Formula & Space group & System & Functional & Result \\
\hline
orthorhombic Bi$_{2}$Se$_{3}$ & Pnma, #62 & +1.5% shear strain between [010] and [001] & PET-MAD-S 1.6 (machine-learned potential) & energy relative to the unstrained cell 0.389 meV/atom; shear stress 0.268 GPa \\
In$_{3}$Al$_{2}$Sb$_{3}$As$_{2}$ & Cm, #8 & -2% biaxial strain in the (001) plane & r²SCAN & energy relative to the unstrained cell 7.253 meV/atom; mean in-plane stress, positive in tension -1.975 GPa \\
Sn$_{4}$SO$_{7}$ & R3, #146 & +4.5% shear strain between [0001] and [1-100] & PBEsol & energy relative to the unstrained cell 5.652 meV/atom; shear stress 3.287 GPa \\
La$_{9}$Co$_{2}$NiBi$_{3}$ & P-3m1, #164 & +2.4% uniaxial strain along [1-100], other dimensions held & PET-MAD-S 1.6 (machine-learned potential) & energy relative to the unstrained cell 3.446 meV/atom; uniaxial stress, positive in tension 1.480 GPa \\
Co$_{3}$Al$_{2}$ & R-3m, #166 & +0.8% uniaxial strain along [0001] & MACE-MPA-0 (machine-learned potential) & energy relative to the unstrained cell 0.646 meV/atom; uniaxial stress, positive in tension 2.013 GPa \\
In5CN4 & I4/m & +2.25% biaxial strain in the (110) plane & CHGNet 0.3.0 (machine-learned potential) & energy relative to the unstrained cell 5.540 meV/atom; mean in-plane stress, positive in tension 2.889 GPa \\
C$_{4}$Si & R3m, #160 & +2.4% uniaxial strain along [0001] & MEAM (force field) & energy relative to the unstrained cell 7.613 meV/atom; uniaxial stress, positive in tension 14.73 GPa \\
CSi$_{5}$ & R32, #155 & +1% biaxial strain in the (0001) plane, other dimensions held & r²SCAN & energy relative to the unstrained cell 3.133 meV/atom; mean in-plane stress, positive in tension 3.058 GPa \\